Sn migration by the vacancy mechanism in Ru2Al3 (I4/mmm) (on Al's site, paired with a vacancy of Al) was studied in RPBE on r2SCAN geometries (remark: not checked against measurements; an upper bound; activation energies built on it missed their lab check), where its E<sub>m</sub> in the (001) plane equals 1.48 eV, its upper bound on the migration barrier for three-dimensional diffusion equals 3.61 eV and its highest transition-state energy among the impurity hops, referenced to the ground-state impurity–vacancy complex equals 0.98 eV.
Within DFT-PBEsol, substitutional Zr–V_Al pair diffusion along the Σ3 (111)[1-10] symmetric tilt grain boundary in CsCl-type IrAl (remark: not checked against measurements) is found to have a migration barrier along [1-10] of 2.07 eV, a migration barrier along [11-2] of 2.07 eV, a lowest activation energy for migration along the boundary minus that in the bulk of -1.21 eV and a migration barrier in the easiest direction minus the bulk's, plus the segregation energy of -1.71 eV.